DFT results

1. CsRb2P (space group Cmcm): r²SCAN+rVV10 density 3.86 g/cm³, cohesive energy 1.82 eV/atom